Calculated properties

| Formula | Space group | Method | Result |
|---|---|---|---|
| rhombohedral CdGa4As4Se | R3m, #160 | r2SCAN's bands fitted to HSE06's (with spin-orbit coupling) | Eg of the adopted band structure in HSE06 with spin-orbit interaction 1.04 eV |
| monoclinic LiSc4Se5S(101) slab | C2/m, #12 | r2SCAN | surface formation energy 0.50 J/m² |